Simulation summary

[AM05] orthorhombic HfSrO₃ (Pnma, No. 62), point defect K_Sr, 1 in 8 (remark: doubtful): net spin moment of the cell = 0.056 μB, largest spin moment on one atom = 0.005 μB
[r2SCAN+rVV10] alpha-cristobalite SiO₂, point defect Cd_Si, 1 in 8: net spin moment of the cell = 2 μB, largest spin moment on one atom = 0.458 μB
[r2SCAN+D3(BJ)] Mg2Cd3S4Te (I-4m2), Ga substituting for Cd (next to 4 S), 1 in 15 (remark: doubtful): net spin moment of the cell = 0.250 μB, largest spin moment on one atom = 0.054 μB
[DFT-r2SCAN] HP-clinoenstatite MgSiO₃, point defect C_O (4-fold site), 1 in 24: net spin moment of the cell = 2 μB, largest spin moment on one atom = 0.976 μB
[SCAN+rVV10] orthorhombic Mg₈PSe₇ (Imma, No. 74), middle pair: net spin moment of the cell = 2 μB, largest spin moment on one atom = 0.326 μB
[DFT-HSE06] tetragonal GaZn₂LiSe₄ (I-42m, No. 121), point defect Sn_Ga, 1 in 4 (remark: doubtful): net spin moment of the cell = 0.500 μB, largest spin moment on one atom = 0.093 μB
[DFT-r2SCAN] beta-Y₂Si₂O₇ (C2/m, No. 12), point defect Mn_Si, 1 in 6: net spin moment of the cell = 3 μB, largest spin moment on one atom = 2.380 μB
[r2SCAN+D3(BJ)] triclinic W₂La₂O₉ (P-1, No. 2), point defect Hf_La (site 2 of 2), 1 in 4: net spin moment of the cell = 1 μB
[DFT (LDA)] IOF3 (P212121), Sn substituting for I, 12.5% Sn: net spin moment of the cell = 1 μB, largest spin moment on one atom = 0.263 μB
[r2SCAN+D3(BJ)] monoclinic KHClI (Pm, No. 6), point defect V_H[0], 32-atom cell: net spin moment of the cell = 1 μB, largest spin moment on one atom = 0.417 μB
[DFT-PBEsol] cubic La₂BaO₄ (Fd-3m, No. 227), point defect Rb_Ba, 1 in 4 (remark: doubtful: the moment doesn't fit the electron count, so bands are partly filled on this k-mesh): net spin moment of the cell = 0.663 μB, largest spin moment on one atom = 0.077 μB
[vdW-DF2] monoclinic Mo₂HfO₈ (C2/c, No. 15), point defect Ta_Hf, 1 in 4 (remark: doubtful: the moment doesn't fit the electron count, so bands are partly filled on this k-mesh): net spin moment of the cell = 0.897 μB, largest spin moment on one atom = 0.252 μB
[r2SCAN+D3(BJ)] triclinic Be₂H₃BO₅ (P1, No. 1), point defect V_H[0] (site 1 of 3), 33-atom cell: net spin moment of the cell = 1 μB
[DFT-r2SCAN] monoclinic PtBa₃As₄ (C2/m, No. 12), point defect Co_Pt, 1 in 5 (remark: doubtful: the moment doesn't fit the electron count, so bands are partly filled on this k-mesh): net spin moment of the cell = 2.834 μB, largest spin moment on one atom = 1.887 μB
[DFT-HSE06] orthorhombic Zn₂Cd₃Mg₃O₈ (Amm2, No. 38), point defect V_Cd[0] (site 1 of 2), 32-atom cell (remark: doubtful): net spin moment of the cell = 2 μB
[DFT (LDA)] orthorhombic Tl₃NaBr₄ (Cmmm, No. 65), point defect Te_Br (next to 2 Na and 4 Tl), 25% Te (remark: doubtful): net spin moment of the cell = 0.333 μB, largest spin moment on one atom = 0.133 μB
[optPBE-vdW] rhombohedral ordered Mg₀.₅Hg₀.₅O (R-3m, No. 166), point defect Cu_Mg, 1 in 13: net spin moment of the cell = 0.999 μB, largest spin moment on one atom = 0.610 μB
[MS1] monoclinic ordered CdS₀.₆Se₀.₄ (C2, No. 5), point defect Cu_Cd (site 1 of 3), 1 in 15: net spin moment of the cell = 1 μB, largest spin moment on one atom = 0.426 μB
[DFT-r2SCAN] zinc-blende ZnS (F-43m), Re substituting for Zn, 6.25% Re: net spin moment of the cell = 0.997 μB, largest spin moment on one atom = 0.599 μB
[DFT-r2SCAN] tetragonal Cd₂La₂PSbO₂ (P4mm, No. 99), point defect Sn_Sb, 1 in 4 (remark: doubtful): net spin moment of the cell = 0.333 μB, largest spin moment on one atom = 0.079 μB
[OFR2] tetragonal VAg₂KO₄ (I-42m, No. 121), neutral vanadium antisite on the silver site, 32-atom cell (remark: doubtful: the moment doesn't fit the electron count, so bands are partly filled on this k-mesh): net spin moment of the cell = 3.775 μB, largest spin moment on one atom = 1.825 μB
[AM05] 8H-SiC (P63mc), Mn substituting for Si (site 2 of 4), 12.5% Mn (remark: doubtful: the moment doesn't fit the electron count, so bands are partly filled on this k-mesh): net spin moment of the cell = 2.038 μB, largest spin moment on one atom = 1.817 μB
[DFT (LDA)] orthorhombic NbCa₃N₃ (Cmcm, No. 63), point defect C_N (6-fold site), 1 in 12 (remark: doubtful): net spin moment of the cell = 0.332 μB, largest spin moment on one atom = 0.131 μB
[DFT (LDA)] Mg3ZnO4 (Cm), Au substituting for Mg (site 1 of 3), 1 in 12: net spin moment of the cell = 1 μB, largest spin moment on one atom = 0.385 μB